Simulation summary

Crystal  Symmetry  System  Theory  Remark  Result
PdPtTa$_2$  Cmmm  biaxial ε$_∥$ = +1%, (001) plane  PBEsol  doubtful  strain-induced change in total energy 4.936 meV per atom
TiLi$_2$N$_2$  P$\bar{3}$m1  uniaxial strain ε = +2.4% along [1$\bar{1}$00]  r2SCAN  -  strain-induced change in total energy 5.398 meV per atom; tension-positive uniaxial stress 8.092 GPa
L12 Pt$_3$Cr  -  (001) in-plane biaxial strain of +1.5%, no out-of-plane cell relaxation  PET-OMat-S (machine-learned potential)  -  strain-induced change in total energy 9.083 meV per atom; mean in-plane stress σ$_∥$ (positive = tensile) 6.271 GPa
copper(III) fluoride  R$\bar{3}$c  (10$\bar{1}$0) in-plane biaxial strain of +2.4%, no out-of-plane cell relaxation  PBEsol  -  strain-induced change in total energy 5.094 meV per atom; mean in-plane stress σ$_∥$ (positive = tensile) 2.765 GPa
PNO  Cc  biaxial ε$_∥$ = +1.5%, (001) plane  PBEsol  -  strain-induced change in total energy 0.942 meV per atom; mean in-plane stress σ$_∥$ (positive = tensile) 1.085 GPa
ordered ZnSe$_{0.5}$Te$_{0.5}$  P$\bar{4}$m2  uniaxial strain ε = +1.5% along [001]  r2SCAN+D3(BJ)  -  strain-induced change in total energy 0.857 meV per atom; tension-positive uniaxial stress 0.719 GPa
chalcopyrite zinc silicon nitride  -  biaxial ε$_∥$ = +2%, (110) plane  r2SCAN  -  strain-induced change in total energy 11.30 meV per atom; mean in-plane stress σ$_∥$ (positive = tensile) 8.653 GPa
Pd$_2$NiTi$_3$Ge$_3$  Amm2  uniaxial strain ε = +3% along [100]  MACE-MPA-0 (machine-learned potential)  -  strain-induced change in total energy 4.942 meV per atom; tension-positive uniaxial stress 3.592 GPa
ScAcTeO$_6$  P312  uniaxial strain ε = +1% along [0001]  PBEsol+D3(BJ)  -  strain-induced change in total energy 0.475 meV per atom; tension-positive uniaxial stress 1.068 GPa
2H-silicon carbide  P6$_3$mc  under +2.25% shear between [11$\bar{2}$0] and [1$\bar{1}$00]  PBEsol  -  strain-induced change in total energy 3.205 meV per atom; shear stress component 4.414 GPa
CdZn2S3  I-4m2  +2.25% biaxial strain in the (001) plane  Stillinger-Weber (force field)  -  strain-induced change in total energy 8.276 meV per atom; mean in-plane stress σ$_∥$ (positive = tensile) 2.718 GPa
AlAsGaIn2P3  Cm, #8  -0.5% biaxial strain in the (010) plane  r2SCAN  -  strain-induced change in total energy 0.567 meV per atom; mean in-plane stress σ$_∥$ (positive = tensile) -0.775 GPa
zincblende magnesium telluride  -  biaxial ε$_∥$ = -2%, (111) plane  PBEsol  -  strain-induced change in total energy 5.234 meV per atom; mean in-plane stress σ$_∥$ (positive = tensile) -1.271 GPa
3R-WS2  R3m  +2.4% uniaxial strain along [1-100]  r2SCAN+D3(BJ)  -  strain-induced change in total energy 7.315 meV per atom; tension-positive uniaxial stress 5.422 GPa
Ag2HgGeSe2Te2  Fmm2  +3% uniaxial strain along [100], other dimensions held  r2SCAN+D3(BJ)-ATM  -  strain-induced change in total energy 4.743 meV per atom; tension-positive uniaxial stress 1.677 GPa
SnCaKRbO$_4$  P2/m  biaxial ε$_∥$ = +1.5%, (001) plane  PBEsol  -  strain-induced change in total energy 4.075 meV per atom; mean in-plane stress σ$_∥$ (positive = tensile) 2.798 GPa